DFT results

Formula & Symmetry & System & Functional & Remark & Result \\
\hline
Zr4PN2 & Cmcm, no. 63 & - & HSE06 hybrid DFT & - & density of states within about 0.4 eV of the Fermi level 0.366 states/eV per atom \\
NdRh2P2 & P4/nmm, no. 129 & - & DFT (PBEsol) & - & density of states within about 0.2 eV of the Fermi level 2.092 states/eV per atom; spin polarisation near the Fermi level 74.19 %; largest spin moment on one atom 2.966 μB \\
ordered Cs0.25Rb0.25K0.5CaSb & I4mm, no. 107 & - & HSE06 hybrid DFT & - & hole mass (harmonic mean over directions) 2.119 m_e; energy of mixing from RbKCa2Sb2 and CsKCa2Sb2 in the P4mm structure 0.303 meV/atom \\
BaAu2P4 & Fddd, no. 70 & substitutional Sb on the P site, site fraction 1/16 & PET-OMat-S (machine-learned potential) & - & substitution energy 0.55 eV \\
TaNb6 & I4/mmm, no. 139 & (100)-oriented surface, slab thickness = 6.5 Å & SevenNet-0 (machine-learned potential) & doubtful: the cells may differ in a second way, such as a distortion that only some of them made, so their differences needn't come from the stated change & surface energy 2.65 J/m2 \\
MgNi5P2 & Immm, no. 71 & (010)-oriented surface, slab thickness = 6.4 Å & SevenNet-0 (machine-learned potential) & - & surface energy 1.53 J/m2 \\
Sc2BiSbS4 & C2, no. 5 & - & r2SCAN-L & - & formation energy -1.35 eV/atom \\
HfZr3Bi4 & Pmmn & - & optB88-vdW & - & density of states within about 0.4 eV of the Fermi level 0.596 states/eV per atom \\
ordered Ta1.5Nb0.5SnO6 & P1, no. 1 & - & DFT (PBEsol) & - & formation energy -2.54 eV/atom \\
Sc3Pd2In4 & P3, no. 143 & substitutional Hf on the Sc site, site fraction 1/9 & HSE06 hybrid DFT & - & substitution energy 0.90 eV \\
Mg2SeTe & P4/mmm & (110) surface, 14.3 Å film & mBEEF & - & ionization energy 5.55 eV \\
Ba2LaZrO6 & C2/m, no. 12 & neutral O vacancy defect (4-fold site), 30-atom supercell, referenced to the pure elements & DFT (PBEsol) & - & formation energy -0.32 eV \\
Sb2SSe2 & R-3m & - & DFT-LDA & - & volume 25.2 Å³/atom \\
TiTaAl & P6_3/mmc, no. 194 & (10-10)-oriented surface, slab thickness = 11.8 Å & HSE06 hybrid DFT & - & work function 3.92 eV \\
Ga2SiTe & I-42d & - & HSE06 hybrid DFT & - & volume 25.9 Å³/atom \\
In2Si2O7 & C2/m & Hg substituting for In, 1 in 6 & r2SCAN meta-GGA & - & lattice constant a 6.715 Å; lattice constant b 8.668 Å; lattice constant c 4.709 Å; mean distance from the doped site to its 6 nearest neighbours 2.319 Å; change in volume per atom 1.131 % \\